DFT results

formula; space group; case; theory; surface energy per unit area [J/m^2]
Ba4SSe3; R-3m; (11-20) surface, 9.2 Å film; r²SCAN; 0.66